Calculated properties

Within RPBE, diffusion of the interstitial F along the coincidence interface of Al3Sc(111) with O-terminated α-quartz SiO2(0001) (matched at 3:4 surface cells, rotated by 30°, SiO2 strained by 1.7% and 1.7%) (remark: the same calculation in r2SCAN missed its lab check; an idealized interface; a lower structure may exist) is found to have a segregation energy relative to the same defect in bulk Al$_3$Sc (negative = favourable) of -3.31 eV.

diffusion of the interstitial N along the coincidence interface of Al3Sc(111) with N-terminated wurtzite AlN(000-1) (matched at 4:13 surface cells, rotated by 13.9°, AlN strained by 3.2% and 3.2%) was studied in GGA-PBEsol (remark: the same calculation in r2SCAN missed its lab check; an idealized interface), where its segregation energy relative to the same defect in bulk Al$_3$Sc (negative = favourable) equals -1.35 eV.